Calculated properties

Crystal  Space group  System  Theory  ΔE$_{sub}$ [eV]
Nb$_{3}$Mo  #225  Mn substituting for Mo, 1 out of 8  PBEsol  0.27